We ran r2SCAN on cesium rubidium potassium iodide (Cs$_{2}$RbKI$_{4}$) in No. 65 and found that its electron band mass is 0.36 m0.
We ran vdW-DF-C09 on CdAuCuGeS$_{3}$Te in No. 1 and found that its electron band mass is 0.23 m0.
When Sr$_{2}$Li$_{2}$BrCl$_{5}$ in No. 1 is calculated with AM05, the electron band mass is 0.40 m0.
We ran TASK on Cs5AuCl4 in I4/mmm and found that its electron band mass is 0.50 m0.
We ran r2SCAN on Ta$_{2}$La$_{4}$Na$_{2}$S$_{11}$O in No. 1 and found that its electron band mass is 0.96 m0.
We ran r2SCAN+SOC on BiSr$_{4}$Rb$_{3}$KAs$_{3}$ in No. 107 and found that its electron band mass is 0.23 m0.
When rubidium tantalum nitride (RbTaN$_{2}$) in No. 166 is calculated with PBEsol, the electron band mass is 0.43 m0.
We ran SCAN on SiGe$_{3}$S$_{4}$Se$_{4}$ in No. 44 and found that its electron band mass is 0.26 m0.